DFT results

gas-phase dissociative electron attachment e⁻ + AlMe(iBu) → Al(iBu) + CH3⁻ by CCSD(T)//ωB97X-D3(BJ) (remark: not checked against measurements) → thermochemical threshold energy at 0 K 1.84 eV
gas-phase dissociative electron attachment e⁻ + InMe2(NMe2) → InMe(NMe2) + CH3⁻ by ωB97M-V//ωB97X-D3(BJ) (remark: not checked against measurements) → thermochemical threshold energy at 0 K 2.73 eV
GaH(PH3) + H⁺ + 2e⁻ channel in the electron ionization of gas-phase GaH2(PH3) by B2GP-PLYP-D3(BJ)//ωB97X-D3(BJ) (remark: not checked against measurements) → thermochemical threshold energy at 0 K 15.45 eV
gas-phase dissociative electron attachment e⁻ + GaMeI → GaMe + I⁻ by CCSD(T)//ωB97X-D3(BJ) (remark: not checked against measurements) → thermochemical threshold energy at 0 K -1.33 eV